Computed values

bare Ru(0001) as against amorphous SiO2 with 4.1 × 10¹⁴ OH/cm², initial uptake of (1-ethyl-1,4-cyclohexadiene)(ethylbenzene)ruthenium after the inhibitor aniline (100 Pa; a full layer wherever it stays), precursor pressure of 10 Pa / transition-state theory on optB88-vdW//r2SCAN+rVV10 (no better than guessing on published processes) (remark: r2SCAN+rVV10 missed its lab check on sticking probabilities; first steps on ideal surfaces, not a film's selectivity; one patch of a glass that a learned potential made; the limits are for a further step that takes 1 s or no time; the reference surface relaxed to a lower form; the slab has a lower form; this approach missed its lab check on selectivity; uptake on Ru(0001) is rough; uptake on SiO2 is rough) / log10 uptake-rate ratio, Ru(0001) over SiO2, at 250 °C (lower bound): -6.9 / log10 uptake-rate ratio, Ru(0001) over SiO2, at 350 °C (lower bound): -6.4 / log10(uptake rate on Ru(0001) / uptake rate on SiO2) at 250 °C, upper limit: -2.4 / log10(uptake rate on Ru(0001) / uptake rate on SiO2) at 350 °C, upper limit: -0.6